formula, symmetry, system, method, remark, result
a-InGaZnO (In:Ga:Zn = 4:2:3), -, "O atom (bonded to 2 In and 2 Zn; 3.68 Å from the defect) at an O vacancy (charge +2; the missing O was bonded to 1 In, 1 Ga and 1 Zn; nearest metals In at 2.3 Å, Zn at 2.7 Å, Zn at 2.7 Å, Ga at 3.2 Å and Ga at 3.4 Å)", HSE06 on r²SCAN geometries, "such values missed their lab check; a learned potential made the glass; includes a lasting rearrangement of the glass; the sign means little, as η is near 1", quadrupole coupling C_Q of ¹⁷O 1.72 MHz
"free-standing h-BN monolayer with one B vacancy and one Li adatom, at 4% biaxial tensile strain", -, -, rev-vdW-DF2 on r²SCAN+rVV10 geometries, the same calculation in r2SCAN+rVV10 missed its lab check, "binding energy (at its deepest site, against the free atom, positive if bound) 5.18 eV; energy relative to the free atom (at the transition state for passing through) -4.25 eV; energy relative to an adatom on the pristine sheet (at its deepest site) -5.00 eV; energy relative to an adatom on the pristine sheet (at the transition state for passing through) -4.07 eV"
the reaction HCOOH* → HCOO* + H* on Mo(110) precovered with 1.7 (CH3)3CN per nm², -, 1.75 nm² cell, optB88-vdW//rev-vdW-DF2, the same calculation in rev-vdW-DF2 missed its lab check on clean surfaces' barriers; further bonds break past the saddle, activation barrier from the adsorbed reactant 0.51 eV; reverse activation barrier from the separately adsorbed products 1.75 eV
"HfO₂ (polar orthorhombic, No. 29) doped with Si and Ti on 3.12% and 3.12% of the cation sites respectively", -, "stress-free, one quasi-random Hf30SiTiO64 cell, uniform polarization reversal with oxygen crossing the cation planes, through Pbcm", r²SCAN, not checked against measurements, "switching barrier 187.6 meV per formula unit; energy of the reversed state relative to the start, with the dopants left in place 1.4 meV per formula unit; spontaneous polarization (half the charge switched along c) 76.5 μC/cm²"
acid dissociation [Ba(C₄H₅O₆)(H₂O)₈]⁺ ⇌ [Ba(C₄H₄O₆)(H₂O)₆] + 2 H₂O + H⁺ in water, -, "ligand, in any protonation state: L-tartrate", ωB97M-V/SMD//B3LYP-D4 with no outer waters and a literature proton hydration energy, this method missed its lab check; the method's mean absolute error on like measurements is 4.1 log units, pKa at 25 °C 0.9; standard Gibbs energy of reaction at 25 °C 5.4 kJ/mol
"Si(110), with one F on each top Si atom", -, "etch step (*Si)(*SiF)SiF2 + F2(g) → (*Si)SiF3 + *SiF2 (F2 breaking the Si-Si chain bond; once the site has reacted with 1 F2), 1.25 nm² cell", r²SCAN+rVV10, not checked against measurements, "adsorption energy before reaction (negative if bound) -0.17 eV; reaction energy (from the separated reactants to the product, at the best site found) -7.94 eV"
polar orthorhombic Hf₀.₂₅Zr₀.₇₅O₂ (space group 29) with cation-site Sc at 12.5% and compensating O vacancies on 3.12% of the O sublattice, -, "stress-free, one quasi-random Zr21Hf7Sc4O62 cell", r²SCAN+rVV10, -, mean Bader charge of Sc 2.12 e; mean Bader charge of Zr 2.69 e; mean Bader charge of Hf 2.72 e; mean Bader charge of O -1.35 e
reaction Ru(cymene)(tmm)* → Ru(cymene)* + tmm* on Ru(0001) precovered with 1.9 tmm per nm², -, "1.59 nm² cell, cymene: p-cymene, tmm: trimethylenemethane", rev-vdW-DF2, "this method missed its lab check on clean surfaces' barriers; the clean surface's value is doubtful; only an estimate, as no saddle converged; it binds differently on the clean surface", "energy of the transition state less that on the clean surface, both relative to the gas 1.30 eV"
Al₂O₃ film on (0001)-oriented 4H-SiC, -, "O vacancy (charge +2; 5.3 Å into the amorphous Al2O3 from the interface at the C face (000-1) of 4H-SiC; nearest its centre are Al at 2.0 Å, O at 2.2 Å and O at 2.5 Å) in a stack", PBEsol on HSE06 geometries, atoms' shifts narrowly missed their lab check; one small model of the interface; includes a wider rearrangement of the stack, "initial-state Al 2p binding-energy shift caused by the defect (one atom 2.0 Å from the defect's centre) 0.81 eV; initial-state O 1s binding-energy shift caused by the defect (one atom 2.2 Å from the defect's centre) 0.82 eV; initial-state O 1s binding-energy shift caused by the defect (one atom 2.5 Å from the defect's centre) 0.88 eV; initial-state O 1s binding-energy shift caused by the defect (one atom 2.6 Å from the defect's centre, the lower in value of 2 sorts there) 0.55 eV; initial-state O 1s binding-energy shift caused by the defect (one atom 2.6 Å from the defect's centre, the higher in value of 2 sorts there) 0.71 eV; initial-state Al 2p binding-energy shift caused by the defect (one atom 2.6 Å from the defect's centre) 0.45 eV"
ZrAl, #63, O in an interstitial position paired with a vacancy on the Zr sublattice, r²SCAN, "only metastable, as the same atoms are lower as a pair", relaxation volume (192-site supercell) -4.7 Å³; distance from the defect atom to the nearest Al atom 1.99 Å; distance from the O defect atom to the center of the vacant site 2.21 Å
3C-SiC, #216, "vacancy on the Si sublattice paired with H in an interstitial position, in its lowest form at each charge", HSE, the spin is unsure; not checked against measurements, change in formation energy at a hydrostatic volume change of -1.5% (charge 0) 83 meV; change in formation energy at a hydrostatic volume change of +1.5% (charge 0) -93 meV; change in formation energy at -2% biaxial strain in the (001) plane in the most favourable orientation (charge 0) 75 meV; change in formation energy at +2% biaxial strain in the (001) plane in the most favourable orientation (charge 0) -228 meV; change in formation energy at -1% strain under uniaxial stress along [110] in the most favourable orientation (charge 0) 19 meV; change in formation energy at +1% strain under uniaxial stress along [110] in the most favourable orientation (charge 0) -56 meV
ferroelectric orthorhombic HfO₂, -, "O-site C paired with O-site N, charge 0, spin 1/2, on the O site with 4 Hf at a mean 2.18 Å and the O site with 4 Hf at a mean 2.18 Å, about C1 symmetry, nucleus: O with 3 Hf at 2.01 to 2.26 Å, 2.59 Å from the atom with the most spin", r²SCAN on HSE06 geometries, the electron may be partly the host's own; in a test radical the isotropic part was over 25% off the all-electron value, isotropic ¹⁷O hyperfine coupling a -12.9 MHz; axial ¹⁷O hyperfine coupling b (A∥ = a + 2b) -4.46 MHz